{"compound": "LaTi2Fe9", "space_group": "No. 166", "method": "r²SCAN", "μ_La [μ_B]": -0.29, "μ_Ti [μ_B]": -1.29}
{"compound": "ScHf3Zn8", "space_group": "No. 156", "method": "r²SCAN", "μ_Sc [μ_B]": 0.48}
{"compound": "Sr2FeZrO6", "space_group": "No. 123", "method": "r2SCAN+U", "μ_Fe [μ_B]": 3.43}
{"compound": "HgCrMoF6", "space_group": "No. 163", "method": "r2SCAN+U", "μ_Cr [μ_B]": 2.43, "μ_Mo [μ_B]": 1.77, "μ_F [μ_B]": 0.04}
{"compound": "AuIrF6", "space_group": "P-1", "method": "r²SCAN", "μ_Au [μ_B]": 0.48, "μ_Ir [μ_B]": 0.60}
{"compound": "TlCaCeBr6", "space_group": "No. 163", "method": "r2SCAN+U", "μ_Ce [μ_B]": 1.01}
{"compound": "Ba6UO8", "space_group": "No. 225", "method": "r2SCAN+U", "μ_U [μ_B]": 1.02}
{"compound": "Zr2MnIr", "space_group": "P4/mmm", "method": "r²SCAN", "μ_Zr [μ_B]": -0.40, "μ_Mn [μ_B]": 3.20, "μ_Ir [μ_B]": 0.32}
{"compound": "EuNiIn2", "space_group": "No. 63", "method": "r²SCAN", "μ_Eu [μ_B]": 6.79, "μ_Ni [μ_B]": -0.10}
{"compound": "CeMn2Si2", "space_group": "I4/mmm", "method": "r²SCAN", "μ_Ce [μ_B]": 0.90}
{"compound": "Mn6RuRh", "space_group": "No. 123", "method": "r²SCAN", "μ_Ru [μ_B]": 0.41, "μ_Rh [μ_B]": 0.35}
{"compound": "C18H28CoF6O6", "space_group": "No. 2", "method": "r2SCAN+rVV10", "μ_Co [μ_B]": 2.57}
{"compound": "Ni8Ir2Zn", "space_group": "C2/m", "method": "r²SCAN", "μ_Ir [μ_B]": 0.57, "μ_Zn [μ_B]": -0.03}
{"compound": "elpasolite Cs2LiUCl6", "method": "r2SCAN+U", "μ_U [μ_B]": 2.71}
{"compound": "Mn2FeAl", "space_group": "No. 99", "method": "r²SCAN", "μ_Fe [μ_B]": 2.76}
{"compound": "Fr2LiGdBr6", "space_group": "Fm-3m", "method": "r2SCAN+rVV10", "μ_Gd [μ_B]": 6.97}
{"compound": "NaYPuCl6", "space_group": "No. 163", "method": "r2SCAN+U", "μ_Pu [μ_B]": 5.52}
{"compound": "BaGd2Cl8", "space_group": "No. 12", "method": "r2SCAN+rVV10", "μ_Gd [μ_B]": 6.97}
{"compound": "BaNi2Sn", "space_group": "No. 59", "method": "r²SCAN", "μ_Ni [μ_B]": 0.06}
{"compound": "NpRuSbH2", "space_group": "No. 63", "method": "r²SCAN", "μ_Np [μ_B]": 3.39, "μ_Ru [μ_B]": 0.10, "μ_Sb [μ_B]": -0.05}
{"compound": "Y4GaSn", "space_group": "C2/c", "method": "r²SCAN", "μ_Ga [μ_B]": -0.03, "μ_Sn [μ_B]": -0.07}
{"compound": "CsNpVCl6", "space_group": "P312", "method": "r2SCAN+U", "μ_Np [μ_B]": 3.71, "μ_V [μ_B]": 2.52}
{"compound": "SrMn(SeO4)2", "space_group": "No. 148", "method": "r2SCAN+U", "μ_Mn [μ_B]": 4.30}
{"compound": "Mn2CrTe4", "space_group": "No. 74", "method": "r2SCAN+rVV10", "μ_Cr [μ_B]": 3.63}